L10 NiPt (space group P4/mmm) by DFT (PBE) => resistivity times mean free path, ρλ (mean over directions) 4.994 10⁻¹⁶ Ω m², resistivity times mean free path, ρλ (in the basal plane) 4.950 10⁻¹⁶ Ω m², resistivity times mean free path, ρλ (along c) 5.085 10⁻¹⁶ Ω m²
CoCu (space group P4/mmm) by optB88-vdW => resistivity times mean free path, ρλ (mean over directions) 6.545 10⁻¹⁶ Ω m², resistivity times mean free path, ρλ (in the basal plane) 6.055 10⁻¹⁶ Ω m², resistivity times mean free path, ρλ (along c) 7.811 10⁻¹⁶ Ω m²